We ran PBEsol on rescaled r2SCAN geometries on helium trapped by the molybdenum vacancy in Mo3Al in Pm-3n, #223 (He next to 10 Mo and 4 Al) (remark: not checked against measurements) and found that its binding energy of interstitial helium to the vacancy excluding ZPE (positive for attraction) is 3.45 eV and its E_b(He–vacancy) for interstitial He (positive = bound, incl. r²SCAN ZPE) is 3.47 eV. When helium trapped by the silicon vacancy in Ti5Si3 (pentatitanium trisilicide) in P6_3/mcm, #193 (He next to 2 Ti) is calculated with RPBE on rescaled r2SCAN geometries (remark: not checked against measurements), the binding energy of interstitial helium to the vacancy excluding ZPE (positive for attraction) is 0.90 eV and the E_b(He–vacancy) for interstitial He (positive = bound, incl. r²SCAN ZPE) is 0.90 eV.